First-principles data

Task: estimate the WC result for y-yttrium disilicate (under biaxial strain of -2% in the (001) plane).
Answer: calculated band gap 5.3 eV

Q: What does DFT-PBEsol give for Hf3NbAl12 (Im-3m, cubic)?
A: The calculated band gap is 0.0 eV.

Task: estimate the PBEsol+SOC result for U4ReOsAl6 (P-3m1, trigonal) (+4.5% [0001] uniaxial strain).
Answer: calculated band gap 0.0 eV

Q: What does hybrid DFT (HSE06) give for Ti3Mo2C2N3 (R3m, rhombohedral) (at p = 5 GPa)?
A: The calculated band gap is 0.0 eV.

Task: estimate the hybrid DFT (HSE06) result for YbCo2Ga2 (I4/mmm, tetragonal).
Answer: calculated band gap 0.0 eV

Task: estimate the DFT-PBEsol result for Ti2Nb3Ru5 (P4/mmm, tetragonal) (shear strain of +4.5% between the [001] and [110] directions).
Answer: calculated band gap 0.0 eV

Task: estimate the PBEsol+D3(BJ) result for Ba2Si3O8 (P21) (+0.75% biaxial strain in the (001) plane).
Answer: calculated band gap 4.7 eV

Q: What does rev-vdW-DF2 give for HfZr2S5Te (P1, triclinic) (P1 ordering, 44% unlike pairs)?
A: The calculated band gap is 0.5 eV.

Task: estimate the r²SCAN+rVV10 result for PbMg7S6Se2 (P3m1, trigonal) (lattice parameters set to CdMg7S6Se2 values).
Answer: calculated band gap 1.8 eV

Q: What does DFT (LDA) give for selenium dioxide (Pmc2_1, orthorhombic) (at p = 4 GPa)?
A: The calculated band gap is 3.7 eV.

Task: estimate the DSH result for Pb2CdS3 (I4/mmm, tetragonal) (ε_biax = +1.5% in the (110) plane, all other strains zero).
Answer: calculated band gap 1.1 eV

Task: estimate the hybrid DFT (HSE06) result for Zn6TiO8 (Fm-3m, cubic).
Answer: calculated band gap 3.2 eV

Q: What does DFT-PBEsol give for La2WO6 (Pmn21) (-2.25% biaxial strain in the (001) plane)?
A: The calculated band gap is 2.9 eV.

Q: What does PBEsol+DMFT give for Ti4CoAu (P4/mmm, tetragonal)?
A: The calculated band gap is 0.0 eV.

Q: What does rev-vdW-DF2 give for ordered Sb2S1.5SeTe0.5 (P3m1, trigonal)?
A: The calculated band gap is 0.3 eV.

Q: What does PBEsol+DMFT give for TiPtNi2Ge2 (P4mm, tetragonal)?
A: The calculated band gap is 0.0 eV.